Mo$_3$Ni [Pm$\bar{3}$n, no. 223], lead at the molybdenum position, on 1 of 24 sublattice sites by LDA (remark: doubtful: it includes the strain energy of another functional's geometry) => substitution energy 2.10 eV
BTa [P2$_1$/m, no. 11] by TPSS => density of states N(E) averaged over approximately E$_F$ ± 0.4 eV 0.217 states/eV per atom
CoGaMnRh (110) [F$\bar{4}$3m, no. 216], 8.2 Å thick by PBEsol => γ$_{surf}$ 2.25 J/m2
CN$_5$Nb$_4$Ta$_2$ (100) [C2/m, no. 12], 11.3 Å thick by LDA => density of states N(E) averaged over approximately E$_F$ ± 0.2 eV 0.332 states/eV per atom
Ag$_2$Au$_5$ [P$\bar{1}$, no. 2], neutral gold-site vacancy (next to 3 Ag and 9 Au), 28-atom supercell by PBEsol => density of states N(E) averaged over approximately E$_F$ ± 0.4 eV 0.281 states/eV per atom
AlGa$_4$Rh [I4/mcm, no. 140], silicon at the aluminum position, on 1 of 4 sublattice sites by PBEsol => substitution energy 0.35 eV
CuNiPd$_6$ [P4/mmm, no. 123], neutral nickel-on-copper antisite, 32-atom supercell by r2SCAN (remark: doubtful: the cells may be in different spin or electronic states, so their differences needn't come from the stated change) => largest atomic shift in the host crystal 0.035 angstrom
CuInSn$_2$ (110) [P4/mmm, no. 123], 4.5 Å thick by HSEsol => calculated band gap E$_g$ 0.00 eV
Lu$_2$MgO$_6$Ti (11$\bar{2}$0) [R$\bar{3}$, no. 148], 5.4 Å thick by HISS => IP 7.79 eV
InGa3PAs3 [P1] by PBEsol (remark: doubtful: it relaxed to a cell whose proportions differ from the given one's by over 8%) => calculated minimum direct energy gap 0.187 eV
HgSTe$_3$Zn$_3$ [Amm2, no. 38] by mBEEF => hole eff. mass (directional harmonic avg.) 0.165 m₀
Hf$_2$S$_6$Zr [P$\bar{3}$1m, no. 162] by r2SCAN+D3(BJ) => V/N 22.4 Å^3/atom
Nb3Si2 [P4/mbm], Pt substituting for Si, 1 in 12 by HSE06 => substitution energy 0.01 eV
Au2Ag5Zn4 [C2/m], Ga substituting for Zn (next to 7 Ag, 2 Au and 3 Zn), 1 in 12 by SevenNet-l3i5 (machine-learned potential) => substitution energy 0.10 eV
A15 Mo$_3$Sn, gold at the molybdenum position, on 1 of 24 sublattice sites by r2SCAN => substitution energy 1.86 eV
Al$_6$Rh$_5$Ru (001) [Immm, no. 71], 6.3 Å thick by r2SCAN+D3(BJ)-ATM (remark: doubtful) => density of states N(E) averaged over approximately E$_F$ ± 0.2 eV 0.393 states/eV per atom
InSbS [C2/m], sheet, 1 layer by r2SCAN+D3(BJ) => ΔE$_f$ -0.38 eV per atom
CuMnS$_4$Zr [Imma, no. 74], neutral zirconium-site vacancy, 28-atom supercell by PBEsol => density of states N(E) averaged over approximately E$_F$ ± 0.4 eV 0.445 states/eV per atom, spin polarization near the Fermi level 16.31 %, total spin moment m$_s$ of the cell 11.68 Bohr magnetons, maximum local spin moment 2.763 Bohr magnetons
Mg2VO4 [Fd-3m], Ti substituting for V, 1 in 4 by r2SCAN => density of states N(E) averaged over approximately E$_F$ ± 0.4 eV 0.171 states/eV per atom, spin polarization near the Fermi level 99.90 %, total spin moment m$_s$ of the cell 3 Bohr magnetons, maximum local spin moment 0.827 Bohr magnetons
Mg$_2$O$_4$SnZn [Pm, no. 6], neutral tin-on-magnesium antisite (site 1 of 2), 32-atom supercell by PBE0 => calculated largest spacing between adjacent energy levels near the Fermi level 2.323 eV, calculated gap between the highest occupied and lowest unoccupied levels 2.323 eV
CrHf$_5$N$_6$ [P2/m, no. 10], neutral hafnium-site vacancy (site 1 of 3), 24-atom supercell by PBEsol+DMFT => largest lasting magnetic moment of any d shell in the paramagnetic regime 2.263 Bohr magnetons, max. instantaneous d moment 2.636 Bohr magnetons
CaCuGa$_2$Pd [I$\bar{4}$m2, no. 119] by HISS => density of states N(E) averaged over approximately E$_F$ ± 0.2 eV 0.341 states/eV per atom
Al$_2$As$_2$InSb [Cm, no. 8] by PBEsol (remark: doubtful: it relaxed to a cell whose proportions differ from the given one's by over 8%) => V/N 26.4 Å^3/atom
BiCu$_3$Sn$_2$ (10$\bar{1}$0) [P6$_3$/mmc, no. 194], 10.9 Å thick by HSE06 (remark: doubtful: it includes the strain energy of another functional's geometry) => γ$_{surf}$ 0.59 J/m2